{"compound": "H-saturated Si(100)-2×1 (two H per dimer, one on each Si)", "system": "band of the N-C stretch of CH2 bonded to C and N (mixed with the rock of CH3 bonded to C; C-C stretch of CH3 bonded to C; the lower in wavenumber of 2 such; one mode per cell) at the reacting site after the step Si-H* + Hf(NEtMe)4 → Si-Hf(NEtMe)3* + HNEtMe, cell area 1.2 nm²", "method": "DFT (PBEsol)", "remark": "not checked against measurements; the product may have lower forms; rough, from few k-points", "in-plane IR intensity per cell (x + y) [km/mol]": 53}
{"compound": "OH-terminated amorphous SiO2 (4.1 OH nm⁻²)", "system": "band of the symmetric Si-C stretch of CH3 bonded to Si (mixed with the motion of the slab's own bonds; one mode per cell) at the reacting site after the step O-H* + SiMe3(OEt) → O-SiMe3* + EtOH, cell area 1.5 nm²", "method": "r2SCAN+rVV10", "remark": "not checked against measurements; one small patch, and a learned potential made the glass; the product may have lower forms; less sure, as it couples to atoms that were held", "infrared intensity per cell for polarization perpendicular to the surface [km/mol]": 7.6}